Computed values

compound & case & theory & remark & segregation energy from a substitutional site in bulk Ru (negative if bound) (most stable site) [eV] \\
\hline
Ni at the Σ7 symmetric tilt grain boundary with [0001] tilt axis and (213̄0) boundary plane in hcp Ru & area per solute atom of 0.61 nm² & RPBE & the same calculation in r2SCAN missed its lab check & -0.49 \\